Crystal & Space group & System & Functional & Surface energy [J/m2] \\
\hline
RuIr (11$\bar{2}$0) surface & P$\bar{6}$m2 & film 9.6 angstroms in thickness & GGA-PBE & 3.3 \\